DFT results

Crystal & System & Functional & Remark & ¹⁷O quadrupole coupling constant (C_Q) [MHz] \\
\hline
a-InGaZnO4 (cooling rate 270 K/ps) & O atom (bonded to 1 In and 2 Ga; 2.72 Å from the defect) at interstitial H (charge -1; as H on metal; nearest metals Ga at 1.6 Å, Zn at 3.0 Å, In at 3.0 Å, Zn at 3.1 Å and Ga at 3.2 Å) & LAK on r2SCAN geometries & such values missed their lab check; a learned potential made the glass; usually not the lowest form at this charge; includes a lasting rearrangement of the glass & 4.74 \\